Calculated properties

At the r2SCAN+rVV10 level, the reaction SbH3(g) → SbH2* + H* (dissociative adsorption) at the two atoms of one dimer (bare Ge and bare Ge) on clean Ge(001)-2x1 (2.56 nm² cell) shows a ZPE contribution to the surface reaction barrier E_a, referenced to the adsorbed reactant of -0.07 eV, a zero-point energy correction to the transition-state energy relative to the separated reactants of -0.02 eV, a zero-point vibrational contribution to ΔE_ads in the pre-reaction state of 0.05 eV and a zero-point energy correction to the reaction energy from the separated reactants to the product of 0.06 eV. According to r2SCAN+rVV10 with HSE06 band edges, substitutional vanadium on the zinc site in zinc telluride (with the pure elements as reservoirs) (remark: not checked against measurements) has a formation energy for E_F in the middle of the band gap of 0.95 eV and a q minimizing the formation energy E_f(q) at E_F = E_g/2 above the VBM of 0.00 e. According to harmonic transition-state theory on rev-vdW-DF2, the reaction CF3C(O)2CC(CF3)O* → CC(CF3)O* + CF3C(O)O* on Ir(100) (remark: this method missed its lab check on barriers) has a base-10 logarithm of the forward reaction rate constant in s⁻¹ at 200 °C of 8.8, a base-10 logarithm of the forward reaction rate constant in s⁻¹ at 300 °C of 9.6, a base-10 logarithm of the forward reaction rate constant in s⁻¹ at 400 °C of 10.2 and a log10 k_b (s⁻¹ per site, unit coverages) at 300 °C of 2.1. According to harmonic transition-state theory on r2SCAN+rVV10//rev-vdW-DF2, RuOF4* → RuF4* + O* on Ru(0001) already carrying 15.7 × 10¹⁴ Zn adatoms/cm² (1.02 nm² cell) (remark: the same calculation in rev-vdW-DF2 missed its lab check on clean surfaces' barriers; an adsorbed state may be short-lived; the barrier may be far too high, as the path may not begin at the reactant's lowest pose; may be too fast, as any rise to the separated fragments isn't counted) has a base-10 logarithm of the forward reaction rate constant in s⁻¹ at 200 °C of 8.5, a base-10 logarithm of the forward reaction rate constant in s⁻¹ at 300 °C of 9.0 and a base-10 logarithm of the forward reaction rate constant in s⁻¹ at 400 °C of 9.4. At the DD-PBE0 on HSE06 geometries level, an Ag_Ga center in gallium arsenide (charge -1, spin 1/2, about C1 symmetry, nucleus: As with 4 Ga at 2.45 to 2.47 Å, 3.95 Å from the atom with the most spin) (remark: sensitive to the k-mesh; the isotropic part lacks core polarization) shows an isotropic hyperfine coupling to arsenic-75 of 16.4 MHz and a ⁷⁵As anisotropic hyperfine constant b (A∥ = a + 2b) of 14.9 MHz. According to RPBE on r2SCAN geometries, magnesium diffusion via vacancies in titanium monosilicide (#62) (on Si's site, paired with a vacancy of Si, axes b < c < a, rich limits set by the pure elements or spontaneous vacancies, ignoring other compounds) (remark: the same calculation in r2SCAN missed its lab check; an upper bound; diffusion in real samples may be far faster) has an E_a for diffusion, equilibrium c_v, Ti-rich of 3.77 eV and an E_a for diffusion, equilibrium c_v, Si-rich of 5.25 eV. According to DFT (r2SCAN), GaP (F-43m) at a substitutional Te doping level of 7.7×10²⁰ cm⁻³ (P-site dopant fraction x = 3.12%) (periodic array of neutral dopants, at the undoped r2SCAN lattice, no spin-orbit coupling) (remark: the same calculation in HSE06 missed its lab check; the sampled k-points may miss some valleys) has a Fermi energy E_F above the valence-band maximum (VBM) of 2.030 eV, an optical effective mass of the conduction electrons of 0.416 m₀ and a bare free-carrier plasmon energy of 1.60 eV. At the ωB97M-V//ωB97X-D3(BJ) level, the gas-phase dissociation WCl4(OiPr)2 → WCl4(OiPr) + OiPr (remark: not checked against measurements) shows a BDE(0 K) of 2.80 eV. At the r2SCAN on HSE06 geometries level, a Be_C center in 4H-silicon carbide (4H polytype, charge +1, spin 3/2, on the quasi-cubic site of C, about C3v symmetry, nucleus: Si with 4 C at 1.87 to 1.90 Å, 4.76 Å from the atom with the most spin, mean of 3 alike) (remark: this charge is never the stable one; the isotropic part lacks core polarization) shows a ²⁹Si a_iso of -5.36 MHz and an anisotropic HF interaction constant b for ²⁹Si (defined by A∥ = a + 2b) of -1.16 MHz. At the hybrid DFT (HSE06) level, the Li_Ga-S_N associate in gallium nitride (in its lowest form at each charge) (remark: not checked against measurements) shows a ΔE_f (q = +1, E_F = E_VBM) at a hydrostatic volume change ΔV/V_0 = -1.5% of 232 meV, a ΔE_f (q = +1, E_F = E_VBM) at a hydrostatic volume change ΔV/V_0 = +1.5% of -237 meV, a formation energy at -2% (001) biaxial strain relative to the unstrained crystal, charge state +1, Fermi level at the valence band maximum of 601 meV, a formation energy at +2% (001) biaxial strain relative to the unstrained crystal, charge state +1, Fermi level at the valence band maximum of -548 meV, a strain-induced shift in formation energy for the lowest-energy defect orientation, uniaxial stress along [100], -1% strain, q = +1, E_F = E_VBM of 133 meV and a strain-induced shift in formation energy for the lowest-energy defect orientation, uniaxial stress along [100], +1% strain, q = +1, E_F = E_VBM of -83 meV. At the HSE06 on r2SCAN geometries level, carbon-doped cubic BN (space group F-43m), 6.25% N-site substitution, 5.3×10²¹ cm⁻³ (periodic array of neutral dopants, at the undoped r2SCAN lattice, no spin-orbit coupling) (remark: not checked against measurements; the mass is rough, as the band is strongly mixed) shows a ratio of doped to pristine band group velocity at the Fermi level, with supercell folding corrected for of 1. At the r2SCAN+rVV10 level, a single Co adatom on Ta-substituted Cu(111) (Ta in 1/4 of the top layer) (remark: not checked against measurements; the adatom is metastable, as it's lower once it enters or rearranges the surface; it may sink or react before it hops; functionals disagree on its spin; the added element's arrangement is assumed) shows a hopping barrier along the easiest diffusion direction of 0.145 eV and an E_a for exchange with a surface atom of 0.333 eV. According to LAK on r2SCAN geometries, an In atom (bonded to 5 O; 3.16 Å from the defect) at interstitial H (charge +1; as a hydroxyl; nearest metals In at 2.6 Å, In at 2.7 Å, In at 2.7 Å, In at 2.9 Å and In at 2.9 Å) in non-crystalline In2O3 (remark: such values missed their lab check, which had only other elements; a learned potential made the glass) has a ¹¹⁵In NQCC (C_Q) of 270 MHz. According to DFT (r2SCAN), C on O's site next to La on Hf's site in monoclinic HfO2 (P21/c) (on the O site with 4 Hf neighbours at a mean 2.20 Å, net spin 0 μB at charge -1 and 1 μB at charge -2, in a metastable form at charge -1) (remark: a lower electronic state was found; such barriers missed their lab check, and real ones can be far lower) has a classical electron capture barrier at charge -1 from the configuration coordinate diagram of 1.13 eV and an activation barrier for capture of an electron at charge -1, Marcus model of 1.18 eV. At the DFT-PBEsol level, the band of the Si-N stretch of NH2 bonded to Si (mixed with the motion of the slab's own bonds; 4 modes per cell) at the reacting site before the step N-H* + HfCl4 → N-HfCl3* + HCl on NH2/NH-terminated β-Si3N4(0001) (6.0 NH2 nm⁻², 6.0 NH nm⁻²) (1.5 nm² cell) (remark: not checked against measurements) shows an IR intensity per cell with the field normal to the surface of 48 km/mol. According to DD-RSH-CAM, a W_Al center in Al8SbAs7 (#216) (an ordered alloy, on the 16e site with 3 As + 1 Sb neighbours at a mean 2.49 Å) (remark: a charge may not be stable) has a lowest charge state that is stable of -1 e. According to r2SCAN+rVV10 on r2SCAN geometries, an added Mo atom in a-Al3O3N (mean over cells' lowest sites) (remark: not checked against measurements; a learned potential made the glass) has an ε(4+/2+) − E_v of 0.89 eV, an ε(2+/+) − E_v of 2.05 eV and an ε(+/0) − E_v of 2.74 eV. According to PBEsol ΔSCF on r2SCAN geometries, a Fe_i center in corundum (alumina) (charge +2, atom: O with 4 Al at 1.89 to 2.06 Å and 1 Fe at 1.95 Å, 2.0 Å from the defect) (remark: such values missed their lab check; the ground state's spin is unsure) has an O 1s core-level binding energy shift from the defect-free crystal of 1.26 eV. At the DD-PBE0 on HSE06 geometries level, the Mg_B-Vac_N associate in hexagonal boron nitride (at the measured lattice, charge -1, spin 1/2, about Cs symmetry, nucleus: Mg with 3 N at 1.91 to 2.34 Å, part of the defect, 2.36 Å from the atom with the most spin) (remark: the isotropic part lacks core polarization) shows a ²⁵Mg isotropic hyperfine coupling constant of -30.3 MHz and an axial component b of the ²⁵Mg hyperfine tensor (A_∥ = A_iso + 2b) of -1.74 MHz. According to r2SCAN+rVV10, tetragonal (P4mm) PbZr0.5Ti0.5O3(001) sandwiched between short-circuited Ni(001) electrodes (16 cation planes thick, ending in (Zr,Ti)O2 below and PbO above, ordered alloy, fcc Ni strained to fit the film, single domain, polarized away from the top interface, planes counted from the interface that the polarization points away from) (remark: not checked against measurements; an interface reacted) has a local density of states at the Fermi energy in cation plane 7 of 1e-05 per eV per cation, a local density of states at the Fermi energy in cation plane 8 of 3.2e-06 per eV per cation, a local density of states at the Fermi energy in cation plane 9 of 8.4e-06 per eV per cation, a local density of states at the Fermi energy in cation plane 10 of 6.3e-05 per eV per cation, a local density of states at the Fermi energy in cation plane 11 of 0.00024 per eV per cation and a local density of states at the Fermi energy in cation plane 12 of 0.0031 per eV per cation. At the r2SCAN with HSE06 band edges level, a Na_Be center in bromellite (beryllium oxide) (remark: a further charge may be stable; this method missed its lab check) shows a most positive thermodynamically stable charge state of 0.00 e and a lowest charge state that is stable of -1 e. According to DFT (r2SCAN), an added Pt atom in a-Ta4N5 (relaxed from the largest voids, mean over sites) (remark: not checked against measurements; a learned potential made the glass; an estimate, as the glass settled further at some sites) has a solution energy with respect to elemental bulk Pt of 0.25 eV. According to optB86b-vdW, ZnCl2 (CdI2 type) on HfS2 as a parallel bilayer in the eclipsed AbC AbC stacking (sites lettered from the bottom, anions in capitals, strained to a common lattice) (remark: not checked against measurements) has a VBM relative to the vacuum level above of -6.343 eV and a CBM energy referenced to the top-surface vacuum level of -5.266 eV. At the r2SCAN+rVV10 with HSE06 band edges level, an O_i center in Bi3SbTe6 (#166) (an ordered alloy) (remark: a charge may not be stable; a lower state may be missing; spin-orbit coupling matters here, and is left out; this method missed its lab check) shows an ε(0/2-) − E_v of 0.45 eV and an E_c − ε(0/2-) of 0.25 eV.